| Crystal | System | Method | Mean distance to the nearest neighbour [Å] | Height between the outermost atoms [Å] | Distance from a replaced site to the nearest atom of the rest of the film [Å] |
|---|---|---|---|---|---|
| Ca<sub>2</sub>MgPt<sub>2</sub> | (100) film, around 9 angstroms thick, outermost calcium swapped out for barium | PBEsol | 2.723 | 7.631 | 2.946 |